With DFT (r2SCAN), we obtain for rhombohedral VMn$_{4}$Co$_{10}$Ga$_{5}$ in R$\bar{3}$m a number of electrons in occupied 3d states per V atom of 3.9, a DOS-weighted average of E − E$_{F}$ over occupied V 3d states of -2.43 eV, a number of electrons in occupied 3d states per Mn atom of 5.7, a DOS-weighted average of E − E$_{F}$ over occupied Mn 3d states of -2.30 eV, a number of electrons in occupied 3d states per Co atom of 7.9 and a DOS-weighted average of E − E$_{F}$ over occupied Co 3d states of -1.92 eV.
Calculations on Nd2Sb in I4/mmm with r2SCAN+rVV10 yield a number of electrons in occupied 5d states per Nd atom of 2.3, a DOS-weighted average of E − E$_{F}$ over occupied Nd 5d states of -1.60 eV, a number of electrons in occupied 5s states per Sb atom of 1.5, a DOS-weighted average of E − E$_{F}$ over occupied Sb 5s states of -9.49 eV, a number of electrons in occupied 5p states per Sb atom of 3.7 and a DOS-weighted average of E − E$_{F}$ over occupied Sb 5p states of -2.76 eV.
Calculations on monoclinic BaW$_{2}$TeO$_{9}$ in P2$_{1}$ with DFT (r2SCAN) yield a number of electrons in occupied 5p states per Te atom of 1.8, an occupied Te 5p band center relative to the valence band maximum of -3.94 eV, a number of electrons in occupied 2p states per O atom of 4.9 and an occupied O 2p band center relative to the valence band maximum of -2.33 eV.
With DFT (r2SCAN), we obtain for orthorhombic K$_{2}$BC$_{3}$N$_{3}$ in Fdd2 a number of electrons in occupied 2p states per N atom of 3.7 and an occupied N 2p band center relative to the valence band maximum of -4.93 eV.